First-principles data

The (010) surface plane of Ga$_{5}$Cu$_{2}$Ba [Immm, orthorhombic] (thickness t = 14.2 Å) was studied in r²SCAN, where its ⟨d$_{NN}$⟩ equals 2.559 Å, its height difference between the highest and lowest nuclei in the film equals 13.12 Å and its smallest interatomic separation equals 2.350 Å. Within GGA-PBEsol, the (11$\bar{2}$0) surface plane of AlB2-type GdB$_{2}$ (thickness t = 8.2 Å) is found to have a ⟨d$_{NN}$⟩ of 2.035 Å, a height difference between the highest and lowest nuclei in the film of 6.830 Å and a smallest interatomic separation of 1.617 Å. Within HSE, the (100) surface plane of ZnTe [P4$_{2}$/mnm, tetragonal] (thickness t = 18.5 Å) is found to have a ⟨d$_{NN}$⟩ of 2.620 Å, a height difference between the highest and lowest nuclei in the film of 16.28 Å and a smallest interatomic separation of 2.548 Å. The (110) surface plane of Ru$_{2}$GeSi [Fm$\bar{3}$m, cubic] (thickness t = 8.4 Å) was studied in r²SCAN, where its ⟨d$_{NN}$⟩ equals 2.505 Å, its height difference between the highest and lowest nuclei in the film equals 6.694 Å and its smallest interatomic separation equals 2.451 Å. Within HSE, the (100) surface plane of IrRb$_{4}$O$_{4}$ [I4/m, tetragonal] (thickness t = 12.2 Å) (remark: not the ground state) is found to have a ⟨d$_{NN}$⟩ of 2.281 Å, a height difference between the highest and lowest nuclei in the film of 12.18 Å and a smallest interatomic separation of 1.893 Å. Within r²SCAN, the (110) surface plane of Au$_{5}$Ti$_{3}$ [P4/mmm, tetragonal] (thickness t = 9.6 Å) (remark: doubtful) is found to have a ⟨d$_{NN}$⟩ of 2.755 Å, a height difference between the highest and lowest nuclei in the film of 7.756 Å and a smallest interatomic separation of 2.708 Å. A sheet of MoVSeTe3 [C2/m] (1 layer) was studied in rVV10, where its ⟨d$_{NN}$⟩ equals 2.635 Å, its thickness between the outermost atoms equals 3.680 Å, its lattice parameter a equals 3.529 Å and its cell parameter along the b axis equals 6.163 Å. Within r²SCAN, the (11$\bar{2}$0) surface plane of SnZr$_{4}$C$_{2}$Sb [P$\bar{6}$m2, hexagonal] (thickness t = 5.1 Å) is found to have a ⟨d$_{NN}$⟩ of 2.391 Å, a height difference between the highest and lowest nuclei in the film of 4.205 Å and a smallest interatomic separation of 2.164 Å. Within r²SCAN, the (010) surface plane of PdPtSi$_{2}$ [Pmc2$_{1}$, orthorhombic] (thickness t = 6.0 Å) is found to have a ⟨d$_{NN}$⟩ of 2.373 Å, a height difference between the highest and lowest nuclei in the film of 4.665 Å and a smallest interatomic separation of 2.345 Å. The (11$\bar{2}$0) surface plane of CuLa$_{2}$Si [R3m, rhombohedral] (thickness t = 6.3 Å) was studied in r²SCAN, where its ⟨d$_{NN}$⟩ equals 2.676 Å, its height difference between the highest and lowest nuclei in the film equals 4.723 Å and its smallest interatomic separation equals 2.381 Å. The (100) surface plane of Nb$_{5}$Ta$_{4}$ [I4/mmm, tetragonal] (thickness t = 4.9 Å) was studied in r²SCAN, where its ⟨d$_{NN}$⟩ equals 2.730 Å, its height difference between the highest and lowest nuclei in the film equals 2.861 Å and its smallest interatomic separation equals 2.727 Å. Within HSE06+D3, an atomically thin sheet of Mo$_{2}$Sn$_{2}$S$_{5}$Se$_{3}$ [Cm, monoclinic] (layer count 2) is found to have a ⟨d$_{NN}$⟩ of 2.445 Å, a thickness between the outermost atoms of 10.53 Å and an average spacing between neighboring layers of 6.417 Å.